compound; symmetry; system; theory; density of states within about 0.4 eV of the Fermi energy [states/eV per atom]
ordered Hf₀.₇₅Zr₀.₂₅C; P4/mmm; neutral Hᵢ center, supercell size: 32 atoms; DFT (r2SCAN); 0.128
As₂Pd₈Pt; P-1; neutral Va_Pd center (next to 3 As, 8 Pd and 2 Pt), supercell size: 33 atoms; DFT-PBEsol; 0.698
D03 Mg₃Y; Fm-3m; -; DFT (LDA); 0.487
ordered Hf₀.₅Zr₀.₅Ga; C2; neutral Oᵢ center, supercell size: 32 atoms; DFT (LDA); 0.520